Calculated properties

Ge5Se7 (space group C2/m), +1% uniaxial strain along [100]; r2SCAN; atomic volume: 24 Å³/atom
double perovskite Ba2YSbO6; r2SCAN (remark: doubtful); direction-averaged hole mass m_h (harmonic mean): 1.372 mₑ
Cd3PbTe4 (space group Pm-3m); LDA; density of states within about 0.2 eV of the Fermi energy: 0.310 states/eV per atom; G_H: 26.96 GPa; Young's modulus (Voigt–Reuss–Hill average): 70.07 GPa; C11: 119.3 GPa; C12: 27.69 GPa; C44: 18.63 GPa
rhombohedral MnIr2Al4 (space group R-3m, no. 166); PBEsol; lowest q = 0 optical phonon frequency ν_opt (minus sign if imaginary): 84.02 cm-1